Q: What does RPBE on r2SCAN geometries give for Ru substituting for Mo at the (112) coherent twin boundary in Mo in Im-3m, #229 (remark: not checked against measurements)?
A: The segregation energy at the site closest to the fault plane (negative = bound) is -0.379 eV and the ΔE_seg (most favorable site near the fault, negative = segregation favored) is -0.419 eV.

Task: estimate the RPBE result for regular network Al-O bond near the interface of a-InGaZn4O7 with an a-Al2O3 overlayer (1.3 Å into the amorphous Al2O3 from interface 2, total charge 0, reaction: Al-O + H2 → Al-H + H-O) (remark: one path at one site in one model; more than one step, with one saddle converged; not checked against measurements).
Answer: transition-state energy, E_TS, with the bare neutral site and H2 in the gas phase as the energy zero 3.53 eV

Q: What does optB88-vdW//rev-vdW-DF2 give for the reaction Al(N(CH3)2)* + H* → Al* + HN(CH3)2* on Al-terminated θ-CuAl2(001) (remark: this method puts whole depositions too far uphill)?
A: The energy change of the surface reaction, each species adsorbed on its own is -0.02 eV.

Q: What does LAK on r2SCAN geometries give for an O atom (bonded to 1 Ga and 3 Zn; 2.94 Å from the defect) at interstitial H (charge +1; as a hydroxyl; nearest metals Zn at 2.4 Å, Zn at 2.5 Å, Ga at 2.6 Å, In at 2.8 Å and Zn at 2.8 Å) in amorphous InGaZnO4 quenched at 270 K/ps (remark: such values missed their lab check; a learned potential made the glass; includes a lasting rearrangement of the glass)?
A: The ¹⁷O QCC (C_Q) is -3.24 MHz.

Q: What does ωB97M-V without VV10//ωB97X-D3(BJ) give for gaseous SiH2(CO) (name: carbonyldihydridosilicon) (remark: not checked against measurements)?
A: The isotropic static electronic polarizability is 7.90 Å³.

Task: estimate the rev-vdW-DF2 result for an adatom of W on free-standing monolayer 2H-MoTe2 (remark: the same atoms are lower as another defect; such values missed their lab check).
Answer: trap level E_t − E_v (0/+1) 0.36 eV, trap depth E_c − E_t (0/+1) 0.75 eV and charge-state transition energy E(+1/0) on the absolute vacuum scale -4.72 eV

Q: What does RPBE + Boltzmann transport with electron-phonon scattering give for YAu2 in I4/mmm, #139 (remark: the same calculation in r2SCAN missed its lab check)?
A: The ρ_ph along the a axis at 295 K is 13.2 micro-ohm cm, the c-axis phonon-limited resistivity at 295 K is 9.51 micro-ohm cm, the phonon-limited resistivity 3/Tr(σ) at 295 K is 11.7 micro-ohm cm and the phonon-limited electron mean free path at 295 K, calculated as ρλ divided by the phonon-limited resistivity is 13.7 nm.

Task: estimate the scalar-relativistic Hartree-Fock result for a two-atom system of uncharged Be and Ne in free space (lowest state found, referenced to the free atoms) (remark: not checked against measurements).
Answer: potential energy of interaction with the atoms 0.25 Å apart 638.6 eV, potential energy of interaction with the atoms 0.3 Å apart 439.8 eV, potential energy of interaction with the atoms 0.35 Å apart 322.5 eV, potential energy of interaction with the atoms 0.4 Å apart 249.1 eV, potential energy of interaction with the atoms 0.45 Å apart 193.3 eV and potential energy of interaction with the atoms 0.5 Å apart 147.0 eV

Task: estimate the transition-state theory on rev-vdW-DF2//r2SCAN+rVV10 result for the reaction O-InMe2* + H2O → O-InMe(OH)* + CH4 (co-reactant's ligand exchange; following O-H* + InMe3 → O-InMe2* + CH4; the grafted In is bonded to one O and one OH of the surface) on hydroxylated bixbyite In2O3(111) with 3.4×10¹⁴ cm⁻² bridging OH groups (cell cross-section 1.78 nm² parallel to the surface) (remark: r2SCAN+rVV10 missed its lab check on barriers; a higher saddle may lie on the way; the barrier may be largely the molecule's release from another site).
Answer: log10(k/s⁻¹) from the adsorbed state at 400 °C 3.6

Task: estimate the B2GP-PLYP-D3(BJ)//ωB97X-D3(BJ) result for the gas-phase ion-pair formation e⁻ + Ni(CO)3(py) → Ni(CO)3⁻ + pyridine⁺ + e⁻ (py: pyridine) (remark: not checked against measurements; the double hybrid and the other functionals disagree; spin-contaminated).
Answer: 0 K thermochemical threshold energy 9.51 eV

Q: What does a collision-limit estimate on ωB97M(2)//PBE0-D3(BJ) with Lindemann falloff give for the gas-phase reaction RuCl4 → RuCl3 + Cl (remark: not checked against measurements; a ground state's spin is unsure; the products need a change of spin)?
A: The log10 of the upper limit to the rate constant in s⁻¹ at 300 °C in 100 Pa of N2 is -8.1.

Q: What does ωB97M-V//ωB97X-D3(BJ) give for gaseous AlH2(OH) (name: dihydrido(hydroxo)aluminium)?
A: The H 1s character of the orbital vacated on vertical ionization is 63 %, the O 2p character of the orbital vacated on vertical ionization is 18 %, the Al 3p character of the orbital vacated on vertical ionization is 15 % and the r_rms (ionized orbital, vertical ionization) is 1.8 angstrom.